| Compound | Space group | Method | Result |
|---|---|---|---|
| CoLaSeO6 | #149 | r²SCAN+U | hole effective mass in the ab plane 4.0 m_e; m_h* (∥ c) 4.0 m_e |
| V3BiSr3O12 | #12 | r2SCAN | hole effective mass m_h* normal to the (001) plane 1.7 m_e; hole effective mass along the b axis 5.1 m_e; hole effective mass along a 6.1 m_e |
| TaCrLi4O6 | #5 | r²SCAN+U | hole effective mass along a 19 m_e; hole effective mass along the b axis 31 m_e |
| UTl2RbCl8 | #10 | r²SCAN+rVV10 | hole effective mass at 3 degrees from the crystallographic c direction 3.7 m_e; hole effective mass along the b axis 15 m_e; valence-band hole effective mass at an angle of 3° to the reciprocal axis a* 28 m_e |
| C10H14N2O3 | #2 | r²SCAN+rVV10 | hole effective mass along a direction 27° from [110] 2.5 m_e; hole effective mass along a direction 3° from [1−10] 7.3 m_e |
| AgBO2 | C2/c | r²SCAN+rVV10 | hole eff. mass (8° from a) 1.8 m_e; hole effective mass along the b axis 2.0 m_e; m_h at 8° to the (001) plane normal 3.4 m_e |
| CdK3F7 | #8 | r2SCAN | hole eff. mass (7° from a) 16 m_e |
| Li2CdW2O8 | P-1 | r2SCAN | hole effective mass along a direction 15° from [111] 0.47 m_e; hole eff. mass (7° from a) 1.5 m_e; hole effective mass along a direction 15° from [01−1] 7.7 m_e |
| C17H14Cl2O3 | #2 | r²SCAN+rVV10 | hole eff. mass (11° from a) 37 m_e |
| CaN2H6Br2 | #12 | r²SCAN+rVV10 | hole effective mass along a direction 30° from [101] 1.4 m_e; hole effective mass along the b axis 2.9 m_e; hole effective mass along a direction 11° from [10−1] 3.8 m_e |
| Rb2GeOSeS | #12 | r²SCAN+rVV10 | hole effective mass along the b axis 0.89 m_e; m_h at 12° to the (001) plane normal 2.3 m_e; hole eff. mass (12° from a) 4.8 m_e |
| EuCaBr4 | #10 | r²SCAN+rVV10 | hole effective mass along the b axis 9.8 m_e |
| Pu3Sc3LiS8 | #166 | r2SCAN | hole effective mass in the ab plane 19 m_e; m_h* (∥ c) 16 m_e |
| Sr2CaB2O6 | #166 | r2SCAN | hole effective mass in the ab plane 1.1 m_e; m_h* (∥ c) 12 m_e |
| PuPbTl2Br8 | #10 | r²SCAN+rVV10 | hole effective mass along a direction 14° from [101] 0.48 m_e; hole effective mass along the b axis 0.75 m_e; hole effective mass along a direction 24° from [10−1] 2.3 m_e |
| AcBrF2 | Cmcm | r2SCAN | m_h* (∥ c) 0.84 m_e; hole effective mass along the b axis 20 m_e; hole effective mass along a 20 m_e |